La2ScRhZn2 in I4/mmm by PBEsol (remark: doubtful: the cell and its end members may not have kept one structure) => formation energy referenced to the P4/mmm phases of Sc3RhZn2 and La3RhZn2 65.48 meV atom⁻¹
LaRhSc2Zn2 in I4mm, No. 107 by SG4 (remark: doubtful: the cell and its end members may not have kept one structure) => formation energy referenced to the P4/mmm phases of Sc3RhZn2 and La3RhZn2 54.42 meV atom⁻¹